Computed values

C$_{9}$H$_{4}$ClErN$_{2}$O$_{8}$ [P$\bar{1}$] by r2SCAN+rVV10 → a-axis hole effective mass 5.2 m₀, m$_{h}$* (12° from c*) 30 m₀